DFT-r2SCAN gives InKRb2F6 (space group C2/c, no. 15) a ρ of 3.47 g/cc, a ΔE vs. competing phases of 33 meV/atom and a crystal binding energy relative to isolated atoms of 3.96 eV atom⁻¹. DFT-r2SCAN gives ZnCr4SiB4 (space group Cmmm, no. 65) a ρ of 6.31 g/cc, a ΔE vs. competing phases of 92 meV/atom, a crystal binding energy relative to isolated atoms of 4.74 eV atom⁻¹ and a density of states at the Fermi energy of 0.38 per eV per atom. DFT-PBE predicts that PtMo8Ti (space group Pmma, no. 51) has a ρ of 10.63 g/cc, a ΔE vs. competing phases of 63 meV/atom, a crystal binding energy relative to isolated atoms of 6.25 eV atom⁻¹ and a density of states at the Fermi energy of 0.93 per eV per atom. r2SCAN+rVV10 predicts that LiVF3 (space group Pnc2) has a ρ of 3.74 g/cc, a ΔE vs. competing phases of 48 meV/atom and a crystal binding energy relative to isolated atoms of 4.91 eV atom⁻¹. r2SCAN+U predicts that FeFrF3 (space group C2221, no. 20) has a ρ of 6.37 g/cc and a ΔE vs. competing phases of -6 meV/atom. DFT-PBE gives Pb2IF3 (space group P-3m1, no. 164) a ρ of 7.72 g/cc, a ΔE vs. competing phases of 74 meV/atom and a crystal binding energy relative to isolated atoms of 3.65 eV atom⁻¹. DFT-r2SCAN gives MnLi2N3 (space group Cmc21, no. 36) a ρ of 2.79 g/cc, a ΔE vs. competing phases of 319 meV/atom and a crystal binding energy relative to isolated atoms of 3.67 eV atom⁻¹. vdW-DF-cx gives SmO2H2F (space group Pm, no. 6) a ρ of 5.56 g/cc and a ΔE vs. competing phases of -8 meV/atom. DFT-r2SCAN gives CoMn2Fe3O8 (space group Cm) a ρ of 5.20 g/cc, a ΔE vs. competing phases of 10 meV/atom and a crystal binding energy relative to isolated atoms of 5.16 eV atom⁻¹. DFT-r2SCAN gives VHgLiO4 (space group Cmcm, no. 63) a ρ of 5.84 g/cc, a ΔE vs. competing phases of 24 meV/atom and a crystal binding energy relative to isolated atoms of 4.49 eV atom⁻¹. r2SCAN+rVV10 predicts that ordered Hf2Ta0.5Nb1.5O9 (space group P1, no. 1) (no spin) has a ρ of 9.16 g/cc. DFT-r2SCAN gives Re2USi2 (space group I4/mmm, no. 139) a ρ of 13.00 g/cc, a ΔE vs. competing phases of 62 meV/atom, a crystal binding energy relative to isolated atoms of 6.39 eV atom⁻¹ and a density of states at the Fermi energy of 0.79 per eV per atom. DFT-r2SCAN predicts that V2NiN2 (space group I4/mmm, no. 139) (no spin) has a ρ of 6.67 g/cc, a crystal binding energy relative to isolated atoms of 5.60 eV atom⁻¹ and a density of states at the Fermi energy of 0.70 per eV per atom. DFT-r2SCAN predicts that MgMn4CoNi4 (space group R-3m) has a ρ of 7.19 g/cc, a ΔE vs. competing phases of -18 meV/atom, a crystal binding energy relative to isolated atoms of 4.06 eV atom⁻¹ and a density of states at the Fermi energy of 0.14 per eV per atom. r2SCAN+U gives CrMnLu2O7 (space group C2, no. 5) a ρ of 7.84 g/cc and a ΔE vs. competing phases of 77 meV/atom. r2SCAN+U predicts that ilmenite-type VMnO3 (space group P-1, no. 2) has a ρ of 4.82 g/cc and a ΔE vs. competing phases of 12 meV/atom. DFT-PBE gives PtPdNi2 (space group I4/mmm, no. 139) a ρ of 13.06 g/cc, a ΔE vs. competing phases of 20 meV/atom, a crystal binding energy relative to isolated atoms of 4.73 eV atom⁻¹ and a density of states at the Fermi energy of 1.54 per eV per atom. DFT-r2SCAN gives ZnSi2P2 (space group I41/amd) a ρ of 3.17 g/cc, a ΔE vs. competing phases of 67 meV/atom and a crystal binding energy relative to isolated atoms of 3.77 eV atom⁻¹. r2SCAN+U gives Rh2FeBO6 (space group Pnma, no. 62) a ρ of 6.26 g/cc and a ΔE vs. competing phases of 37 meV/atom. r2SCAN+rVV10 predicts that Ca3NF3 (space group Pm-3m, no. 221) has a ρ of 2.94 g/cc, a ΔE vs. competing phases of 43 meV/atom and a crystal binding energy relative to isolated atoms of 5.13 eV atom⁻¹. DFT-r2SCAN predicts that HfCu2Te3 (space group C2/m, no. 12) has a ρ of 7.45 g/cc, a ΔE vs. competing phases of 84 meV/atom, a crystal binding energy relative to isolated atoms of 3.97 eV atom⁻¹ and a density of states at the Fermi energy of 0.04 per eV per atom. DFT-r2SCAN gives Fe3CuNa2O8 (space group C2/m, no. 12) a ρ of 4.21 g/cc, a crystal binding energy relative to isolated atoms of 4.48 eV atom⁻¹ and a density of states at the Fermi energy of 0.12 per eV per atom. r2SCAN+U gives FeVF6 (space group P4/mmm) a ρ of 3.18 g/cc and a ΔE vs. competing phases of 17 meV/atom. DFT-r2SCAN gives YLiK2F6 (space group Fm-3m, no. 225) a ρ of 3.25 g/cc and a crystal binding energy relative to isolated atoms of 4.86 eV atom⁻¹.